When Al1 Au1 Hf1 Ni1 (#164) is calculated with MACE-MPA-0 (machine-learned potential) (remark: without LO-TO splitting), the top zone-centre optical mode is 323 1/cm.